At the DFT (PBEsol) level, anatase TiO2 with 1 Ti replaced by C in a supercell of 16 formula units (stress-free, space group P1) (remark: not checked against measurements) shows a wavenumber of the lowest-lying optic mode at the Brillouin-zone centre (48-atom cell, no LO–TO splitting) of 63 cm^-1 and a highest optical phonon frequency at q = 0 (48-atom cell, no non-analytical correction) of 1532 cm^-1. At the DFT (PBEsol) level, BaTiO3 perovskite (2 Gd_Ba + 1 Ba vacancy per 8 f.u.) (lowest arrangement found, stress-free, space group P4mm) (remark: not checked against measurements; functionals give different forms of the perovskite cell) shows a wavenumber of the lowest-lying optic mode at the Brillouin-zone centre (39-atom cell, no LO–TO splitting) of 73 cm^-1 and a highest optical phonon frequency at q = 0 (39-atom cell, no non-analytical correction) of 808 cm^-1. According to DFT (PBEsol), perovskite CaTiO3 with 1 Zn substituting for Ti and 1 O vacancy per 8 formula units (lowest arrangement found, stress-free, space group P1) (remark: not checked against measurements) has a wavenumber of the lowest-lying optic mode at the Brillouin-zone centre (39-atom cell, no LO–TO splitting) of 53 cm^-1 and a highest optical phonon frequency at q = 0 (39-atom cell, no non-analytical correction) of 848 cm^-1. According to DFT (PBEsol), a perovskite cell of 8 BaTiO3 units with co-substitution of 2 Ba by Y and 2 Ti by Al (one quasi-random cell, stress-free, space group Cm) (remark: not checked against measurements; its symmetry isn't settled; a negative frequency is imaginary) has a wavenumber of the lowest-lying optic mode at the Brillouin-zone centre (40-atom cell, no LO–TO splitting) of -21 cm^-1 and a highest optical phonon frequency at q = 0 (40-atom cell, no non-analytical correction) of 803 cm^-1.